[PET-MAD-S 1.6 (machine-learned potential)] Nb₂Ni₃Co (space group R3̄m), at p = 5 GPa (remark: without LO-TO splitting): top optical phonon = 391 cm⁻¹
[PET-MAD-S 1.6 (machine-learned potential)] ScZrSi₂Bi₂ (space group P4mm): energy of formation = -0.42 eV per atom
[r2SCAN] rock-salt ZrN, under uniaxial strain of +2.4% in the [001] direction: resistivity times mean free path, ρλ (in the basal plane) = 6.636 10⁻¹⁶ Ω m², resistivity times mean free path, ρλ (along c) = 7.035 10⁻¹⁶ Ω m², energy relative to the unstrained cell = 9.924 meV/atom, uniaxial stress, positive in tension = 10.56 GPa
[HSE06] TiRu₂NiAl₂ (space group Cmmm), lattice fixed to that of TiRu₂RhAl₂ (remark: without LO-TO splitting): top optical phonon = 339 cm⁻¹
[PET-OMat-S (machine-learned potential)] EuAgSn₃ (space group I4mm): volume = 28.3 Å³ per atom
[PBEsol] MgTa₂C (space group R3̄m): elastic Debye temperature = 321.4 K
[TASK] SnVTe₄ (space group P6̄m2): net moment = 0.17 μB per atom
[PBEsol] Ti3Ir2CuGa2Al (space group Amm2): lowest optical phonon at the zone centre (negative if imaginary) = 94.48 cm⁻¹
[HSE06] hexagonal ZrO (space group P-62m), +1.6% uniaxial strain along [1-100]: lowest optical phonon at the zone centre (negative if imaginary) = 194.6 cm⁻¹
[MACE-MPA-0 (machine-learned potential)] ZrHfZn4 (space group F-43m), on the lattice of ZrTiZn4: lowest optical phonon at the zone centre (negative if imaginary) = 104.0 cm⁻¹
[MACE-MPA-0 (machine-learned potential)] CdCuOS (space group P4/nmm): lowest optical phonon at the zone centre (negative if imaginary) = 30.85 cm⁻¹
[optB88-vdW] Y₂Ag₂Se₃S (space group Cm), at p = 8 GPa: volume = 22.1 Å³ per atom
[r2SCAN] Ti₆SeO₅ (space group P6̄2m), (101̄0) biaxial strain, ε = -1%: energy relative to the unstrained cell = 3.026 meV/atom, mean in-plane stress, positive in tension = -4.593 GPa
[MS-PBEl] GaAlSe₃ (space group R3c): volume = 21.2 Å³ per atom
[PBEsol] Hf₄Nb₃ (space group I4/mmm): elastic constant C33 = 135.9 GPa, elastic constant C44 = 31.24 GPa, Poisson's ratio (Hill average) = 0.414, longitudinal speed of sound in a polycrystal = 3.635 km/s, transverse speed of sound in a polycrystal = 1.395 km/s, elastic Debye temperature = 174.6 K
[HSE06] ScHf₂B₆ (space group P6/mmm): calculated band gap = 0.00 eV
[rVV10] LaSeBr (space group P4/nmm) (remark: without LO-TO splitting): top optical phonon = 185 cm⁻¹
[r2SCAN] In₂Ga₃As₅ (space group Imm2): volume = 24.9 Å³ per atom
[r2SCAN] Li₂Ta₂SeS₃ (space group P3m1), under uniaxial strain of -1.5% in the [11̄00] direction: calculated smallest direct gap = 1.551 eV
[rigid-ion Morse (force field)] Zn₆GeO₈ (space group Fm3̄m): Poisson's ratio (Hill average) = 0.257, longitudinal speed of sound in a polycrystal = 6.537 km/s, transverse speed of sound in a polycrystal = 3.739 km/s, elastic Debye temperature = 579.9 K
[HSE06] HfAlC₂ (space group P4/mmm), +2.4% [001] uniaxial strain, lateral dimensions fixed (remark: without LO-TO splitting): top optical phonon = 605 cm⁻¹
[PBEsol] Sr₂BiCl₂ (space group I4/mmm): lowest optical phonon at the zone centre (negative if imaginary) = 44.09 cm⁻¹
[r2SCAN] HfNb₂CN₂ (space group I4mm): density of states within about 0.2 eV of the Fermi level = 0.284 states/eV per atom, Drude plasma energy (mean over directions) = 7.256 eV, Drude plasma energy (in the basal plane) = 8.818 eV, Drude plasma energy (along c) = 1.561 eV, resistivity times mean free path, ρλ (mean over directions) = 8.416 10⁻¹⁶ Ω m², resistivity times mean free path, ρλ (in the basal plane) = 5.719 10⁻¹⁶ Ω m²
[SevenNet-l3i5 (machine-learned potential)] SnGe₄Se₄Te (space group R3m), (0001) biaxial strain, ε = -1.5%: lowest optical phonon at the zone centre (negative if imaginary) = 28.01 cm⁻¹